DFT results

We ran PBE+U on cubic Mn3As4O6F6 in I-43m and found that its theoretical k-mesh bandgap (can be wider than the actual bandgap, values under 0.1 eV given as 0) is 1.47 eV.
When cubic Cr4Mn3AgO12 in Im-3 is calculated with PBE+U, the theoretical k-mesh bandgap (can be wider than the actual bandgap, values under 0.1 eV given as 0) is 0.00 eV.
When trigonal La3Mn5HfO14 in P321 is calculated with DFT (r2SCAN), the theoretical k-mesh bandgap (can be wider than the actual bandgap, values under 0.1 eV given as 0) is 0.00 eV.
When EuCo12B6 in R-3m is calculated with PBE+U, the theoretical k-mesh bandgap (can be wider than the actual bandgap, values under 0.1 eV given as 0) is 0.00 eV.
We ran DFT (r2SCAN) on Li2Mn3AlO8 in P2/c and found that its theoretical k-mesh bandgap (can be wider than the actual bandgap, values under 0.1 eV given as 0) is 0.41 eV.
When rhombohedral Co8InO13 in R-3 is calculated with PBE+U, the theoretical k-mesh bandgap (can be wider than the actual bandgap, values under 0.1 eV given as 0) is 0.00 eV.
We ran DFT (r2SCAN) on Cd3ZnCrO6 in Cc and found that its theoretical k-mesh bandgap (can be wider than the actual bandgap, values under 0.1 eV given as 0) is 0.38 eV.
When AuVO2 in Ama2 is calculated with PBE+U, the theoretical k-mesh bandgap (can be wider than the actual bandgap, values under 0.1 eV given as 0) is 0.85 eV.
When K2Na2V2O5 in P21/c is calculated with PBE+U, the theoretical k-mesh bandgap (can be wider than the actual bandgap, values under 0.1 eV given as 0) is 0.79 eV.
When rhombohedral CaLu2Ni2In7 in R-3m is calculated with DFT (PBE), the theoretical k-mesh bandgap (can be wider than the actual bandgap, values under 0.1 eV given as 0) is 0.00 eV.
We ran PBE+U on cubic Ba2NiVO6 in Fm-3m and found that its theoretical k-mesh bandgap (can be wider than the actual bandgap, values under 0.1 eV given as 0) is 0.00 eV.
When Rb2V5O13 in I4mm is calculated with DFT (r2SCAN), the theoretical k-mesh bandgap (can be wider than the actual bandgap, values under 0.1 eV given as 0) is 0.76 eV.
When Bi2Ni2Al2O9 in Pbam is calculated with DFT (r2SCAN), the theoretical k-mesh bandgap (can be wider than the actual bandgap, values under 0.1 eV given as 0) is 0.17 eV.
We ran DFT (r2SCAN) on orthorhombic Na3Mn2O4 in Fddd and found that its theoretical k-mesh bandgap (can be wider than the actual bandgap, values under 0.1 eV given as 0) is 0.00 eV.
When tetragonal Sr3RuFeO7 in I4mm is calculated with PBE+U, the theoretical k-mesh bandgap (can be wider than the actual bandgap, values under 0.1 eV given as 0) is 0.00 eV.
When orthorhombic PbMnSiO4 in Pnma is calculated with DFT (r2SCAN), the theoretical k-mesh bandgap (can be wider than the actual bandgap, values under 0.1 eV given as 0) is 2.73 eV.
We ran DFT (r2SCAN) on NaCu4CrF12 in Cmmm and found that its theoretical k-mesh bandgap (can be wider than the actual bandgap, values under 0.1 eV given as 0) is 0.00 eV.
We ran DFT (r2SCAN) on CaCrF5 in C2/c and found that its theoretical k-mesh bandgap (can be wider than the actual bandgap, values under 0.1 eV given as 0) is 2.64 eV.
We ran PBE+U on orthorhombic CsGeVO4 in Pnma and found that its theoretical k-mesh bandgap (can be wider than the actual bandgap, values under 0.1 eV given as 0) is 1.93 eV.
When trigonal Na3LiMn2O6 in P-31m is calculated with DFT (r2SCAN), the theoretical k-mesh bandgap (can be wider than the actual bandgap, values under 0.1 eV given as 0) is 2.05 eV.
When orthorhombic NiGa2O4 in Imma is calculated with PBE+U, the theoretical k-mesh bandgap (can be wider than the actual bandgap, values under 0.1 eV given as 0) is 1.54 eV.
We ran DFT (r2SCAN) on tetragonal Cs2CoP2O7 in P-421m and found that its theoretical k-mesh bandgap (can be wider than the actual bandgap, values under 0.1 eV given as 0) is 2.07 eV.
We ran DFT (r2SCAN) on trigonal Li4V5O12 in P-3 and found that its theoretical k-mesh bandgap (can be wider than the actual bandgap, values under 0.1 eV given as 0) is 0.00 eV.
We ran PBE+U on orthorhombic Gd3CoGe2 in Pnma and found that its theoretical k-mesh bandgap (can be wider than the actual bandgap, values under 0.1 eV given as 0) is 0.00 eV.